LiHfPtIn in No. 216
functional: PET-OMAD-S (machine-learned potential)
formation energy: -0.73 eV/atom

SrBaNH in No. 160
functional: TPSS
formation energy: -0.62 eV/atom

Zn3HgSSeTe2 in Cm
functional: MS2
remark: doubtful: it includes the strain energy of another functional's geometry
formation energy: -0.42 eV/atom

Ta4GeP3 in No. 5
functional: r2SCAN+SOC
formation energy: -0.76 eV/atom

Co4AlInGaGe in No. 25
functional: DFT-r2SCAN
formation energy: -0.08 eV/atom

LaPdGeC in No. 129
functional: DFT-HSE06
remark: doubtful: it includes the strain energy of another functional's geometry
formation energy: -0.49 eV/atom

Ca2O5I in No. 5
functional: SevenNet-0 (machine-learned potential)
formation energy: -1.82 eV/atom

Ga2GeTe in No. 122
functional: DFT-r2SCAN
formation energy: -0.24 eV/atom

ZrZnCoAl in F-43m
functional: vdW-DF2
formation energy: -0.36 eV/atom

ordered In0.75Ga0.25P0.25Sb0.75 in No. 6
functional: SOGGA
formation energy: -0.02 eV/atom

Ca2AuP in No. 160
functional: DFT-r2SCAN
formation energy: -1.01 eV/atom

YSc3Al2N6 in No. 10
functional: vdW-DF3-opt2
formation energy: -1.72 eV/atom